Calculated properties

1. CaF2-type platinum dialuminide, +2% axial strain along [111] at fixed cross-section: EAM (force field) elastic strain energy 1.381 meV per atom, applied uniaxial stress (σ > 0 for tension) 1.067 GPa
2. SrCuSe2 (space group Cmcm), (001) plane strained biaxially by -2.4%: SevenNet-l3i5 (machine-learned potential) elastic strain energy 7.100 meV per atom, avg. in-plane stress (+ = tension) -1.879 GPa
3. In3GaAs4 (space group Amm2), (001) plane strained biaxially by +3%: r²SCAN50 elastic strain energy 21.77 meV per atom, avg. in-plane stress (+ = tension) 3.875 GPa
4. Y2Cu2In (space group P4/mbm), +2.4% uniaxial strain along [110]: SG4 (remark: doubtful) elastic strain energy 2.790 meV per atom